DFT results

| Compound | System | Theory | Remark | Ground-state intrinsic atomic orbital (IAO) charge on the silicon atom [e] |
|---|---|---|---|---|
| SiO₂/Si(001) stack (structure 4) | Si atom (bonded to 3 Si at 2.33 Å; 0.0 Å from the defect's centre; 1.3 Å into the Si from the interface) at a Si dangling bond (backed by three Si, a centre of the Pb family) (charge 0; spin moment 1 μB; 1.3 Å into the Si from the interface) in a stack | HSE | one small model of the interface | -0.12 |
| HfSiO4 on Si(001) | Si atom (bonded to 4 O at 1.58 to 1.70 Å; 3.2 Å into the amorphous HfSiO4 from the interface) in a stack | HSE | one small model of the interface | 1.74 |